Crystal; Symmetry; System; Theory; Remark; Result
Si-H cleavage by OH⁻(aq) in Si(SiH3)3-H (cluster model for Si); -; 1 extra explicit H2O, 1 M etchant, associative mechanism; r2SCAN-D4/SMD//B3LYP-D4; "this method missed its lab check; with so few waters the separated reactants lie too high, so the etchant seems too reactive"; "Gibbs free energy of association of the separated reactants into the reactant complex at 25 °C 26.9 kJ/mol; relative Gibbs energy of TS1 (Si-O formation, 25 °C, separated reactants taken as zero) 33.8 kJ/mol; Gibbs free energy of the intermediate (adduct) relative to the separated reactants at 25 °C 10.5 kJ/mol; G(TS2) − G(separated reactants) for the Si–H bond-breaking and H-transfer step at 25 °C 47.5 kJ/mol; free energy of the product complex with respect to the isolated reactants at 25 °C -66.8 kJ/mol"
amorphous Ta2O5 surface bearing 4.7 OH groups per nm²; -; "reaction O-Ti(OiPr)3* + H2O → O-Ti(OH)(OiPr)2* + iPrOH (co-reactant's ligand exchange; following O-H* + Ti(OiPr)4 → O-Ti(OiPr)3* + iPrOH; the grafted Ti is bonded to two O and one OH of the surface), 1.27 nm² surface cell"; transition-state theory on ωB97M-V//r2SCAN+rVV10; "r2SCAN+rVV10 missed its lab check on barriers; one patch of a glass that a learned potential made; the barrier may be largely the molecule's release from another site; the products lie above the transition state"; "log10 of the surface reaction rate constant in s⁻¹, starting from the adsorbed state, at 300 °C 4.2; log10 of the surface reaction rate constant in s⁻¹, starting from the adsorbed state, at 400 °C 5.4"
tantalum nitride; P-6m2; Ga substituting for Ta; RPBE on r2SCAN geometries; not checked against measurements; Ga impurity formation energy, referenced to bulk Ga and bulk Ta 3.79 eV
dititanium nitride; P42/mnm; anti-rutile-type structure, in tension along [100], other stresses relaxed; PBEsol; -; "tensile Cauchy stress σ at a strain of 1% 1.87 GPa; tensile Cauchy stress σ at a strain of 2.5% 4.79 GPa; tensile Cauchy stress σ at a strain of 5% 9.69 GPa; tensile Cauchy stress σ at a strain of 7.5% 14.3 GPa; tensile Cauchy stress σ at a strain of 10% 18.5 GPa; tensile Cauchy stress σ at a strain of 12.5% 22.0 GPa"
P42/nmc ZrO2 containing 3.12 cation% La, 3.12 cation% Sc and compensating vacancies on 1.56% of O sites; -; no applied stress, one SQS realization with cell contents Zr30LaScO63; PBEsol; the same calculation in r2SCAN+rVV10 missed its lab check; "ε_r^S (static, mean) 48.9; smallest principal static relative permittivity, strain-clamped 21.9; intermediate principal component of the static permittivity tensor (clamped) 61.1; ε_max^S (static, largest principal value) 63.6"
a-In–Ga–Zn–O with cation ratio In:Ga:Zn = 5:1:3; -; "In atom (bonded to 7 O; 3.81 Å from the defect) at an O vacancy holding one H (charge -1; as H on metal; the missing O was bonded to 4 In; nearest metals In at 1.8 Å, In at 1.9 Å, In at 2.1 Å, In at 2.8 Å and Ga at 3.7 Å)"; r2SCAN; "such values missed their lab check, which had only other elements; a learned potential made the glass; it may ionize in a larger cell; metals trap two of the electrons, and in HSE06 such forms are almost never as stable as charge +1"; "QCC C_Q for In-115 -224 MHz; quadrupolar asymmetry 0.10"
gas-phase dissociation Pd(OH)(dmap)⁺ → Pd(dmap) + OH⁺; -; dmap: 1-dimethylamino-2-propoxo; ωB97M-V//ωB97X-D3(BJ); "not checked against measurements; the ion is at best metastable"; energy change on dissociation at 0 K 8.19 eV
germanium; Fd-3m; interstitial helium atom at a 90° Shockley partial dislocation, Burgers vector 1/6⟨112⟩, line along ⟨110⟩, glide plane (111), core structure: glide set, with the double-period reconstruction, one defect per 16.1 Å of line; HSE06 on r2SCAN geometries; "the same calculation in r2SCAN missed its lab check in Si; an electronic state is unsure"; defect–dislocation binding energy for q = 0, positive for attraction 0.44 eV
gaseous Ti(OtBu)4; -; name: tetrakis(tert-butoxo)titanium; ωB97M-V//ωB97X-D3(BJ); not checked against measurements; "ionisation energy (vertical) 9.07 eV; adiabatic IE 8.36 eV; electron affinity E(optimized neutral) − E(optimized anion) 0.64 eV; vertical detachment energy of the anion 1.40 eV"
corundum (alumina); -; complex formed by Ge substituting for Al and C substituting for O, lowest-energy structure taken separately for each charge; HSE06; not checked against measurements; "lowest of the three principal elastic dipole components, charge -1, Fermi level pinned to the VBM (positive = lattice dilation) 7.3 eV; intermediate principal value of the force dipole tensor (elastic dipole, positive for dilation of the crystal) in the -1 charge state, E_F at the valence band top 16.9 eV; elastic dipole tensor, max. principal value (q = -1, E_F at VBM, > 0 for expansion) 20.2 eV"
Zn(C2H5)* + PtF6* → Zn(C2H5)F* + PtF5* on Pt(111); -; -; harmonic transition-state theory on r2SCAN+rVV10//rev-vdW-DF2; "the same calculation in rev-vdW-DF2 missed its lab check on barriers; the path may rise further; a lower minimum lies just before the saddle; only an estimate, as no saddle converged; further bonds break past the saddle"; "log10 of the forward rate constant in s⁻¹ at 200 °C, per site at unit coverages 13.0; log10 of the forward rate constant in s⁻¹ at 300 °C, per site at unit coverages 13.1; log10 of the forward rate constant in s⁻¹ at 400 °C, per site at unit coverages 13.1"
aluminum nitride; -; complex formed by a vacant N site and Sc substituting for Al, charge -2, spin 1/2, about C1 symmetry, nucleus: Sc with 3 N at 2.13 to 2.18 Å, part of the defect and with the most spin; DD-PBE0 on HSE06 geometries; "transition-metal guests' couplings missed their lab check; the orbital term is left out, and may be large"; "isotropic ⁴⁵Sc hyperfine coupling constant A_iso 29.8 MHz; b(⁴⁵Sc) (where A_∥ = a + 2b) 29.6 MHz"
bare Co(0001); -; "reaction Cl* + H* → HCl (ligand's removal by adsorbed hydrogen; following HCl → Cl* + H*), 0.84 nm² cell"; transition-state theory on rev-vdW-DF2//r2SCAN+rVV10; "not checked against measurements; the products lie above the transition state"; "log10 of the rate constant in s⁻¹ at 100 °C -9.2; log10 of the rate constant in s⁻¹ at 200 °C -4.1; log10 of the rate constant in s⁻¹ at 300 °C -0.7; log10 of the rate constant in s⁻¹ at 400 °C 1.7"
gas-phase reaction MoO2BrI + HI → MoO2I2 + HBr; -; -; ωB97X-D3(BJ); -; "d(Mo–I) of the new bond in the first product 2.57 Å; Mayer bond order of the first product's new molybdenum–iodine bond 1.12; Hirshfeld stockholder charge on the first product's molybdenum atom 0.75 e; length of the new hydrogen–bromine bond in the second reaction product 1.42 Å; MBO(H–Br) for the new bond in the second product 0.99"
nitrided SiO2 on the polar faces of 4H-SiC; -; "O vacancy (charge +1; spin moment 1 μB; 2.0 Å into the amorphous SiO2 from the interface at the Si face (0001) of 4H-SiC; nearest its centre are O at 1.6 Å, Si at 1.9 Å and C at 2.2 Å) in a stack"; PBEsol on HSE06 geometries; "atoms' shifts narrowly missed their lab check; one small model of the interface; atoms move off their sites; the carrier is trapped on other atoms nearby"; "defect-induced initial-state ΔE_B(O 1s) for one atom at a distance of 1.6 Å from the defect center 0.30 eV; defect-induced initial-state ΔE_B(Si 2p) for one atom at a distance of 1.9 Å from the defect center -0.01 eV; defect-induced initial-state ΔE_B(C 1s) for one atom at a distance of 2.2 Å from the defect center 0.23 eV; defect-induced initial-state ΔE_B(O 1s) for one atom at a distance of 2.7 Å from the defect center 0.18 eV; defect-induced initial-state ΔE_B(Si 2p) for one atom at a distance of 2.8 Å from the defect center 0.51 eV; defect-induced initial-state ΔE_B(N 1s) for one atom at a distance of 2.9 Å from the defect center 0.69 eV"
first intermediate in the aqueous cleavage of the Si-O bond of SiF3-OSi(OH)3 (a cluster model of SiO2) by F⁻; -; "2 further explicit waters, etchant at 1 mol/L, associative path; at this point: adduct"; B3LYP-D4/C-PCM; -; silicon–oxygen separation along the bond to the leaving group 1.634 Å
substitutional N on the O site in amorphous Ga-Zn-O (Ga:Zn = 5:1); -; at the oxygen site whose three bonds to gallium measured 1.84, 1.88 and 1.90 Å before defect formation; HISS; "a learned potential made the glass; not checked against measurements, and a related check on crystals missed; one site in one model"; "energy of the oxygen vacancy filling reaction with half a molecule of N2 (defect charge 0 unfilled and -1 filled, Fermi level at the conduction band minimum, negative if favoured) -1.88 eV; energy of the oxygen vacancy filling reaction with half a molecule of N2 (defect charge +2 unfilled and -1 filled, Fermi level at the conduction band minimum, negative if favoured) -4.40 eV"
N vacancy near the interface of SiO2 on Si3N4 (model 2); -; layer: amorphous Si3N4, distance from interface 2: 2.2 Å, bonded atoms: 3 Si; HISS; "one site in one model; a metastable level in HSE06; not converged with the cell's size; the same calculation in HSE06 missed its lab check"; E_t − E_v (+3/+2), a-Si3N4 2.95 eV
reaction Rh(CH2CHCHCH2)(Cp)* → Rh(Cp)* + CH2CHCHCH2* on Rh(111) precovered with 12.7 H per nm²; -; surface cell area 1.57 nm²; r2SCAN+rVV10//rev-vdW-DF2; "the same calculation in rev-vdW-DF2 missed its lab check on clean surfaces' barriers; an adsorbate's ring lies on the surface, and has nearly left its metal; an adsorbed state may be short-lived; no saddle was found on the path; the slab's lower magnetic state isn't used"; activation energy along the proposed path, from the adsorbed reactant 1.81 eV
surface-hydroxylated bixbyite-structured Y2O3(111) bearing 3.1 bridge-bonded OH per nm²; -; "C atom (in C2H6Al; bonded to 3 H and Al; C-Al 1.99 Å) of the adsorbed product of the step O-H* + AlMe3 → O-AlMe2* + CH4, at a coverage of 0.52/nm²"; r2SCAN on r2SCAN+rVV10 geometries; the product may have lower forms; "atoms-in-molecules (AIM) charge on C in the ground state -0.67 e; C Bader charge (core-hole state, incl. hole charge) -1.34 e; adsorbate Bader electron gain in the core-hole state (overstates charge transfer) 0.10"
unmodified NiAl (110) surface; -; ordered monolayer of the thiol C4H10S (R-SH → RS* + ½ H2, R = butyl), 3.46 molecules/nm², 2 per cell; rev-vdW-DF2; this kind of calculation missed its lab check; monolayer height, measured from the uncoated surface's highest atom to the molecules' highest atom with H omitted 4.9 Å
Ir(111)-(2×2) with 0.25 ML of O in fcc sites; -; "C atom (bonded to 3 H and N; C-N 1.45 Å) of intact adsorbed AlH3(NMe3), at a coverage of 0.98/nm²"; r2SCAN ΔSCF on r2SCAN+rVV10 geometries; "not checked against measurements; at best metastable, as a reacted form is lower"; "core-level C 1s binding-energy shift (relative to C bonded to 3 H and N in gaseous AlH3(NMe3), after adding the adsorbate-free surface's work function) -2.10 eV; initial-state part of the C 1s shift (relative to C bonded to 3 H and N in gaseous AlH3(NMe3), after adding the adsorbate-free surface's work function) 0.62 eV; final-state (screening) part of the C 1s shift (relative to C bonded to 3 H and N in gaseous AlH3(NMe3), after adding the adsorbate-free surface's work function) -2.72 eV"
polar orthorhombic (Pca21) HfO2 with Ce on 12.5% of the cation sites; -; clamped to the polar phase's (111) plane at +2% biaxial strain, in its own lowest orientation, one quasi-random Hf28Ce4O64 cell; r2SCAN; not checked against measurements; total energy relative to the ferroelectric orthorhombic (Pca2_1) film 0.0 meV per formula unit
one Se atom on free-standing graphene with a six-atom hole (one ring) whose 6 rim atoms each carry one H; -; -; r2SCAN+rVV10; "r2SCAN+rVV10 missed the one such barrier measured; the atom probably desorbs more easily than it passes"; energy barrier from its landing spot through the sheet to the opposite side 1.23 eV